Calculated properties

r²SCAN gives NaTlCu12Al16Th2O48 (No. 196) a formation energy of -2.2 eV atom⁻¹. r²SCAN gives Ag3AuIn2(SO4)6 (No. 2) a percentage of the positive CTE contribution offset by negative-Grüneisen modes at 300 K (r2SCAN) of 13 %. r²SCAN predicts that a (210)-oriented PtSbP surface (No. 198) has a surface formation energy of 1.4 J/m². r²SCAN gives intermetallic Sc3Al (No. 194) a maximum atomic magnetic moment μ_max of 0.38 Bohr magnetons, a saturation magnetization of 0.22 T, an abs((N_↑ − N_↓)/(N_↑ + N_↓)) at EF of 51 % and a magnetic energy difference ΔE = E_other − EFM (lowest-energy other order) of 7 meV per magnetic atom. r²SCAN gives nickel platinum antimonide (Ni9Pt2Sb) (No. 164) a total magnetic moment per atom of 0.5 Bohr magnetons per atom. HSEsol gives Sc2SiO5 (Pnnm) a total magnetic moment per atom of 0.0 Bohr magnetons per atom. r2SCAN+rVV10 predicts that AgGa11O12F12 (C2) has a formation energy of -2.3 eV atom⁻¹. r²SCAN predicts that MgPd2Sb (I4/mmm) has a total magnetic moment per atom of 0.0 Bohr magnetons per atom.